Q: What does r2SCAN+SOC give for the (1 0 0) face of tetragonal Zr8Cu (I4/mmm, #139) (18.9 Å thick layer)?
A: The density of states within about 0.2 eV of the Fermi level is 1.173 states/eV per atom.